PET-OMAD-S (machine-learned potential) run on CaLiAs [P-6m2] finished: B0 = 44 GPa